{"compound": "ε1-Cu3Ge", "method": "PBEsol", "energy of formation [eV per atom]": -0.04}
{"compound": "Sc2HfGa", "space_group": "P4/mmm", "method": "r²SCAN+SOC", "energy of formation [eV per atom]": -0.33}
{"compound": "calcium vanadium boride (CaV2B6)", "space_group": "Immm, no. 71", "method": "r²SCAN+rVV10", "energy of formation [eV per atom]": -0.63}
{"compound": "FePt8 intermetallic", "space_group": "I4/mmm, no. 139", "method": "PBEsol", "energy of formation [eV per atom]": -0.11}